Calculated properties

With RPBE//r2SCAN+rVV10, we obtain for the reaction Al(acac)2* + F* → Al vacancy + AlF(acac)2(g) at a top Al atom (originally bonded to 5 F) on α-AlF<sub>3</sub>, (11-20) surface (1.39 nm² cell) (remark: not checked against measurements; a state may be metastable) a desorption energy of the etch product of 1.47 eV.